When LaNi₂Zn₅ (Immm, no. 71) is calculated with GGA-PBEsol, the volume is 15.8 Å³ per atom.
We ran MACE-MPA-0 (machine-learned potential) on BaNaO₁₂Sr₃Ta₃ (R-3m, no. 166) and found that its volume is 14.1 Å³ per atom.
We ran LAK on O₉Pb₃SnTi₂ (Cm, no. 8) and found that its volume is 13.4 Å³ per atom.
When ordered Al₀.₅In₀.₁₂₅Ga₀.₃₇₅N (Cm, no. 8) is calculated with r²SCAN, the volume is 11.4 Å³ per atom.
We ran GGA-PBEsol on Au₆LuY (Pmm2, no. 25) and found that its volume is 18.8 Å³ per atom.
When GeO₄Ti (P2₁/c, no. 14) is calculated with SevenNet-0 (machine-learned potential), the volume is 10.2 Å³ per atom.
We ran GGA-PBEsol on K3RbAl4As4O2 (P1) and found that its volume is 22.6 Å³ per atom.
When Al₂As₃In₄P₂Sb (Pm, no. 6) is calculated with r²SCAN, the volume is 26.6 Å³ per atom.
We ran PET-OMat-S (machine-learned potential) on Co₃Sn₄ (R-3m, no. 166) and found that its volume is 18.5 Å³ per atom.
We ran MACE-MPA-0 (machine-learned potential) on Sc3Au2AlZn3 (Cm) and found that its volume is 18.2 Å³ per atom.
We ran HSE on Au₈Sn (I4/mmm, no. 139) and found that its volume is 18.1 Å³ per atom.
When Hf4NbC2N3 (I4mm) is calculated with GGA-PBEsol, the volume is 11.5 Å³ per atom.
We ran SevenNet-0 (machine-learned potential) on AuBaO₂ (C2/m, no. 12) and found that its volume is 18.9 Å³ per atom.
When Cu₂SnSr (R-3m, no. 166) is calculated with GGA-PBEsol, the volume is 22.2 Å³ per atom.
We ran DFT-LDA on BiIn₄La₃O₁₂ (Pm, no. 6) and found that its volume is 13.7 Å³ per atom.
We ran vdW-DF3-opt1 on Ag₄AuCuN₂Te₈ (P-4, no. 81) and found that its volume is 26.0 Å³ per atom.
When Sr2Pb4Te3Se3 (C2/m) is calculated with MACE-MPA-0 (machine-learned potential), the volume is 33.6 Å³ per atom.
We ran r²SCAN on As₂CuLaMg (P3m1, no. 156) and found that its volume is 22.3 Å³ per atom.
When CoGe₂O₆Sr (C2/c, no. 15) is calculated with PET-OMat-S (machine-learned potential), the volume is 13.1 Å³ per atom.
We ran HSE on FrLi₃Na₂P₂ (R-3m, no. 166) and found that its volume is 24.8 Å³ per atom.
When PtS₆Sn₂ (C2/m, no. 12) is calculated with r2SCAN+D3(BJ)+SOC, the volume is 21.6 Å³ per atom.
When UMn4P2 (P42/mnm) is calculated with DFT-LDA, the volume is 12.1 Å³ per atom.
When TaRu2RhAl2 (P4mm) is calculated with MACE-MPA-0 (machine-learned potential), the volume is 14.5 Å³ per atom.
When SnTe₄Zn₂ (Fmm2, no. 42) is calculated with PET-OMAD-S (machine-learned potential) (remark: doubtful: the cell isn't fully relaxed), the volume is 30.8 Å³ per atom.
We ran PET-OMAD-S (machine-learned potential) on Ag₂Ba₄N (P2₁/m, no. 11) and found that its volume is 37.9 Å³ per atom.
When Nb6Mo5Cu (Immm) is calculated with r²SCAN, the volume is 16.5 Å³ per atom.
We ran r²SCAN on Hf2N2Se (P63/mmc) and found that its volume is 14.9 Å³ per atom.
When Ga13CN (R3m) is calculated with HSE, the volume is 19.4 Å³ per atom.
When BaCaSi (Pnma, no. 62) is calculated with r2SCAN+D3(BJ)-ATM, the volume is 32.5 Å³ per atom.
We ran r²SCAN on PtSn₃Sr (Fmm2, no. 42) and found that its volume is 26.3 Å³ per atom.
We ran PET-OMAD-S (machine-learned potential) on N₅Nb₂Ti₂Zr (I4mm, no. 107) and found that its volume is 10.4 Å³ per atom.
When BaIr2Ga5 (C2/m) is calculated with MACE-MPA-0 (machine-learned potential), the volume is 21.0 Å³ per atom.